DFT-PBEsol run on BiSbSe3, sheet, +1.2% biaxial strain in its plane finished: elastic strain energy = 2.110 meV per atom, average in-plane stress (tensile positive) = 1.011 N/m
vdW-DF-C09 run on Ga4SiO8 in C2/m, at 1.5 GPa finished: cell volume per atom = 10.5 Å³/atom
DFT-PBEsol run on W3MoSi8 in P2/m finished: cell volume per atom = 13.4 Å³/atom
DFT (LDA) run on MgCd2S2Se in P3m1 finished: calculated band gap = 1.25 eV